DFT results

- alpha-Al2O3 [R-3c], Ge on Al's site next to Mg on Al's site, charge +1, spin 1/2, about C1 symmetry, nucleus: O with 4 Al at 1.87 to 2.03 Å, 2.56 Å from the atom with the most spin: PBEsol on HSE06 geometries (remark: HSE06, which gave the structure, may spread the hole too far) isotropic ¹⁷O hyperfine constant A_iso -7.10 MHz, electron–nuclear dipolar coupling constant T for ¹⁷O (A∥ = A_iso + 2T) -20.2 MHz, integrated spin magnetization in the atom's Voronoi volume 0.126 electrons
- polar orthorhombic hafnia [Pca2₁], Mg-N pair (Mg_{Hf}–N_{O}), charge +2, spin 1/2, on the O site with 3 Hf at a mean 2.10 Å, about C1 symmetry, nucleus: O with 4 Hf at 2.10 to 2.34 Å, 3.63 Å from the atom with the most spin: HSE (remark: the electron may be partly the host's own) isotropic ¹⁷O hyperfine constant A_iso -2.83 MHz, electron–nuclear dipolar coupling constant T for ¹⁷O (A∥ = A_iso + 2T) -1.39 MHz, ¹⁷O NQCC 0.97 MHz, nuclear quadrupole coupling asymmetry η 0.71, integrated spin magnetization in the atom's Voronoi volume 0.008 electrons, site-projected net spin of p character (PAW sphere) 0.006 electrons